DFT results

Calculations on hexagonal Mn3Ni3AsP2 (P-6) (under biaxial strain of +2.4% in the (0001) plane) with GGA-PBE yield a DOS near EF (about ±0.2 eV) of 0.742 states/eV per atom, a spin polarization ratio near the Fermi energy of -57.80 % and a largest single-site spin moment (m_max) of 2.421 Bohr magnetons. Calculations on tetragonal Sr2RuNbO6 (P4/mmm) with MACE-MPA-0 (machine-learned potential) yield a c44 of 55.47 GPa. With GGA-PBE, we obtain for trigonal In2AlP3 (P-3m1) a formation energy from the elements of -0.09 eV atom⁻¹. Calculations on cubic TiSiO4 (F-43m) with PBEsol+U (remark: without LO-TO splitting) yield a highest phonon wavenumber at q = 0 (without LO–TO splitting) of 1068 1/cm. Calculations on W4SeTe7 (P3m1) with rev-vdW-DF2 yield a V/N of 24.8 Å³ per atom. Calculations on trigonal Al5InN6 (P-3m1) with LDA yield a calculated band gap Eg of 3.02 eV. With r2SCAN+rVV10, we obtain for tetragonal Tl2Sn2H5Br (P4/mmm) (at a pressure of 1 GPa) (remark: doubtful) a DOS near EF (about ±0.2 eV) of 0.085 states/eV per atom. Calculations on orthorhombic La2Ru6InSi3 (Pmm2) with MACE-MPA-0 (machine-learned potential) (remark: doubtful: it relaxed to a cell whose proportions differ from the given one's by over 8%) yield a lowest zone-center optical phonon frequency (negative if imaginary) of 35.30 1/cm. Calculations on tetragonal Ba2Zr6BCl17 (I4/m) (at a pressure of 1 GPa) with PBE0@PBE yield a calculated band gap Eg of 2.38 eV. With r²SCAN, we obtain for tetragonal LiFeP (P4/nmm) (+1.5% strain applied along the [001] axis) (remark: without LO-TO splitting) a highest phonon wavenumber at q = 0 (without LO–TO splitting) of 419 1/cm. Calculations on CdI2-type SnSe2 (-0.75% strain applied along the [1-100] axis) with GW (G0W0@PBEsol) yield a calculated band gap Eg of 0.68 eV. Experimentally, unstrained SnSe2 (trigonal, P-3m1) has a band gap of 0.97 eV (indirect). With optB86b-vdW, we obtain for tetragonal ordered In0.5Al0.5Sb (P-4m2) (under biaxial strain of +1.5% in the (001) plane) a calculated minimum vertical band gap of 0.457 eV. Calculations on trigonal Pb3Se2Te (P-3m1) (under biaxial strain of +0.75% in the (0001) plane) with GGA-PBEsol (remark: without LO-TO splitting) yield a highest phonon wavenumber at q = 0 (without LO–TO splitting) of 140 1/cm. Calculations on monoclinic AuAgSn3 (C2) with GGA-PBEsol yield a cell length a of 6.360 Å, a b-axis lattice constant of 11.85 Å, a lattice parameter c of 6.309 Å, a theoretical density of 9.275 g/cm3, an average nearest-neighbor distance ⟨dNN⟩ of 2.764 Å and a conventional-cell β of 95.47 deg. With HSE06@PBE, we obtain for trigonal ordered Ga0.5Al0.5As0.5Sb0.5 (P3m1) (at a pressure of 1 GPa) a calculated band gap Eg of 0.92 eV. With GGA-PBE, we obtain for rhombohedral NaMoO3 (R-3c) (starting from the R-3c structure) a DOS near EF (about ±0.2 eV) of 0.220 states/eV per atom.